Computed values

reaction Ru(C6H6)(tmm)* + O* → Ru(CH2C(CH)CH2)(C6H6)* + OH* on Ru(0001), tmm: trimethylenemethane / harmonic transition-state theory on rev-vdW-DF2 (remark: this method missed its lab check on barriers) / log10 of the forward rate constant in s⁻¹ (200 °C, per site at unit coverages) -2.1 / log10 of the forward rate constant in s⁻¹ (300 °C, per site at unit coverages) 0.4 / log10 of the forward rate constant in s⁻¹ (400 °C, per site at unit coverages) 2.2 / log10 of the backward rate constant in s⁻¹ (300 °C, per site at unit coverages) -15.7
reaction MoF* → Mo* + F* on Si-terminated tetragonal MoSi2(112) precovered with 12.1 F per nm², 1.24 nm² cell / harmonic transition-state theory on optB88-vdW//rev-vdW-DF2 (remark: the same calculation in rev-vdW-DF2 missed its lab check on clean surfaces' barriers; the surface itself rearranges; the barrier may be too high, as the path starts above the reactants' lowest state; the layer rearranges into a higher form than its reference, and a lower one may exist; may include a further rebuilding of the surface; may be too fast, as any rise to the separated fragments isn't counted) / log10 of the forward rate constant in s⁻¹ (200 °C) -15.1 / log10 of the forward rate constant in s⁻¹ (300 °C) -10.4 / log10 of the forward rate constant in s⁻¹ (400 °C) -7.0
the reaction HF* → F* + H* on Ir(211) / harmonic transition-state theory on optB88-vdW//rev-vdW-DF2 (remark: the same calculation in rev-vdW-DF2 missed its lab check on barriers) / log10 of the forward rate constant in s⁻¹ (200 °C) 9.8 / log10 of the forward rate constant in s⁻¹ (300 °C) 10.1 / log10 of the forward rate constant in s⁻¹ (400 °C) 10.4 / log10 of the backward rate constant in s⁻¹ (300 °C, per site at unit coverages) 3.5 / log10 of the reaction probability per collision from the gas (300 °C) -1.5
the reaction Si2H6* → SiH3SiH2* + H* on Rh(111) precovered with 4.0 Cl per nm², 1.01 nm² cell / harmonic transition-state theory on rev-vdW-DF2 (remark: this method missed its lab check on clean surfaces' barriers; it may split as it lands; the saddle is mainly another motion than the bond's breaking) / log10 of the forward rate constant in s⁻¹ (200 °C) 11.4 / log10 of the forward rate constant in s⁻¹ (300 °C) 11.5 / log10 of the forward rate constant in s⁻¹ (400 °C) 11.5
decomposition of surface-bound NHN to surface-bound N2 and hydrogen adatom on Cu(111) / harmonic transition-state theory on rev-vdW-DF2 (remark: this method missed its lab check on barriers; the saddle is mainly another motion than the bond's breaking) / log10 of the forward rate constant in s⁻¹ (200 °C) 9.3 / log10 of the forward rate constant in s⁻¹ (300 °C) 10.1 / log10 of the forward rate constant in s⁻¹ (400 °C) 10.6 / log10 of the backward rate constant in s⁻¹ (300 °C, per site at unit coverages) -6.2
SiFN(CH3)2* → N(CH3)2* + SiF* on Si-terminated RhSi(011) (MnP-type, b < a < c) / harmonic transition-state theory on RPBE//rev-vdW-DF2 / log10 of the forward rate constant in s⁻¹ (200 °C) 9.0 / log10 of the forward rate constant in s⁻¹ (300 °C) 9.8 / log10 of the forward rate constant in s⁻¹ (400 °C) 10.4
reaction iPr-amd* → CH3CH(CH2)NC(CH3)NCH(CH3)CH3* + H* on Al-terminated θ-CuAl2(001), iPr-amd: N,N'-diisopropylacetamidinate / harmonic transition-state theory on rev-vdW-DF2 (remark: this method missed its lab check on barriers) / log10 of the forward rate constant in s⁻¹ (200 °C) -0.7 / log10 of the forward rate constant in s⁻¹ (300 °C) 1.6 / log10 of the forward rate constant in s⁻¹ (400 °C) 3.2 / log10 of the backward rate constant in s⁻¹ (300 °C, per site at unit coverages) 2.8
Mo(NH2)F3_ads + H_ads → Mo(NH2)F2_ads + HF_ads on Mo2N(001) (β phase, Mo/N-terminated) / harmonic transition-state theory on r2SCAN+rVV10//rev-vdW-DF2 (remark: the same calculation in rev-vdW-DF2 missed its lab check on barriers; may include the slab's own magnetism) / log10 of the forward rate constant in s⁻¹ (200 °C, per site at unit coverages) -12.9 / log10 of the forward rate constant in s⁻¹ (300 °C, per site at unit coverages) -8.3 / log10 of the forward rate constant in s⁻¹ (400 °C, per site at unit coverages) -5.0
dissociation of adsorbed Al(CH3CH(CH2)CH3)F into Al(CH3CH(CH2)CH3)* and F* on Al-terminated γ-TiAl(110) / harmonic transition-state theory on RPBE//rev-vdW-DF2 / log10 of the forward rate constant in s⁻¹ (200 °C) 9.4 / log10 of the forward rate constant in s⁻¹ (300 °C) 10.0 / log10 of the forward rate constant in s⁻¹ (400 °C) 10.5 / log10 of the backward rate constant in s⁻¹ (300 °C, per site at unit coverages) 12.6
cyclo[C(CCH2)CHCH(O)CHCHCH]* + * → cyclo[C(CCH)CHCH(O)CHCHCH]* + H* over Mo(111) / harmonic transition-state theory on optB88-vdW//rev-vdW-DF2 (remark: the same calculation in rev-vdW-DF2 missed its lab check on barriers) / log10 of the forward rate constant in s⁻¹ (200 °C) 9.3 / log10 of the forward rate constant in s⁻¹ (300 °C) 10.0 / log10 of the forward rate constant in s⁻¹ (400 °C) 10.5 / log10 of the backward rate constant in s⁻¹ (300 °C, per site at unit coverages) 6.9
formation of Co(TMEDA)Cl* and AlClI2* from Co(TMEDA)Cl2* and AlI2* over Al/Co-terminated CoAl(110), tmeda: tetramethylethylenediamine / harmonic transition-state theory on rev-vdW-DF2 (remark: this method missed its lab check on barriers; a bond is so stretched that an adsorbate may be little more than its pieces; the barrier may be far too high, as the path may not begin at the reactant's lowest pose; further bonds break past the saddle) / log10 of the forward rate constant in s⁻¹ (200 °C, per site at unit coverages) 2.1 / log10 of the forward rate constant in s⁻¹ (300 °C, per site at unit coverages) 3.9 / log10 of the forward rate constant in s⁻¹ (400 °C, per site at unit coverages) 5.1
SiH2F(ads) → SiH2(ads) + F(ads) on Si-terminated TaSi2(10-12) / harmonic transition-state theory on optB88-vdW//rev-vdW-DF2 (remark: the same calculation in rev-vdW-DF2 missed its lab check on barriers; the surface itself rearranges) / log10 of the forward rate constant in s⁻¹ (200 °C) 9.6 / log10 of the forward rate constant in s⁻¹ (300 °C) 10.1 / log10 of the forward rate constant in s⁻¹ (400 °C) 10.4 / log10 of the backward rate constant in s⁻¹ (300 °C, per site at unit coverages) 10.0
reaction TiCpCl3* → TiCpCl2* + Cl* on Al-terminated Al3Ti(110) / harmonic transition-state theory on r2SCAN+rVV10//rev-vdW-DF2 (remark: the same calculation in rev-vdW-DF2 missed its lab check on barriers; may include the slab's own magnetism) / log10 of the forward rate constant in s⁻¹ (200 °C) 7.8 / log10 of the forward rate constant in s⁻¹ (300 °C) 8.6 / log10 of the forward rate constant in s⁻¹ (400 °C) 9.1 / log10 of the backward rate constant in s⁻¹ (300 °C, per site at unit coverages) 1.7 / log10 of the reaction probability per collision from the gas (300 °C) 0.0
dissociation of adsorbed SiHF into adsorbed SiH and adsorbed F on the Si-terminated (021) surface of C49-TiSi2 (indexed with a < c < b) / harmonic transition-state theory on optB88-vdW//rev-vdW-DF2 (remark: the same calculation in rev-vdW-DF2 missed its lab check on barriers) / log10 of the forward rate constant in s⁻¹ (200 °C) 6.5 / log10 of the forward rate constant in s⁻¹ (300 °C) 7.6 / log10 of the forward rate constant in s⁻¹ (400 °C) 8.3 / log10 of the backward rate constant in s⁻¹ (300 °C, per site at unit coverages) 5.9
iodine transfer from ScI3* to the Sc/Si-terminated ScSi(010) surface (c < a < b axis convention) to give ScI2* and I* / harmonic transition-state theory on optB88-vdW//rev-vdW-DF2 (remark: the same calculation in rev-vdW-DF2 missed its lab check on barriers) / log10 of the forward rate constant in s⁻¹ (200 °C) 4.9 / log10 of the forward rate constant in s⁻¹ (300 °C) 6.2 / log10 of the forward rate constant in s⁻¹ (400 °C) 7.2 / log10 of the reaction probability per collision from the gas (300 °C) 0.0
scission of surface-bound CCCCC into surface-bound CCCC and a carbon adatom on the Al/Rh termination of RhAl(110) / harmonic transition-state theory on RPBE//rev-vdW-DF2 / log10 of the forward rate constant in s⁻¹ (200 °C) -12.6 / log10 of the forward rate constant in s⁻¹ (300 °C) -8.2 / log10 of the forward rate constant in s⁻¹ (400 °C) -5.2 / log10 of the backward rate constant in s⁻¹ (300 °C, per site at unit coverages) 2.5